Task: estimate the DFT-HSE06 result for the triclinic C4H14MnN8O6(121) surface [P-1] (outermost layer H, subsurface H, O, H and CHNO2, from the bulk band edges).
Answer: E_vac − E_CBM 3.40 eV